First-principles data

| Compound | Case | Method | Remark | Lower limit of log10 of the uptake rate on TiN(100) over that on Si3N4 at 150 °C | Upper-bound log10 uptake-rate ratio TiN(100)/Si3N4 at 150 °C |
|---|---|---|---|---|---|
| pristine TiN(100) compared to amorphous Si3N4 bearing NH2 (4.3 nm⁻²) and NH (4.3 nm⁻²) | initial uptake of (2,4-dimethylpentadienyl)(ethylcyclopentadienyl)ruthenium after the inhibitor aniline (100 Pa; a layer with a one-molecule gap in each cell wherever it stays), partial pressure of the precursor: 10 Pa | transition-state theory on r²SCAN+rVV10 (no better than guessing on published processes) | this method missed its lab check on sticking probabilities; first steps on ideal surfaces, not a film's selectivity; one patch of a glass that a learned potential made; the limits are for a further step that takes 1 s or no time; the slab has a lower form; this approach missed its lab check on selectivity; uptake on Si3N4 may be too low; uptake on TiN(100) is rough | -39.2 | -31.5 |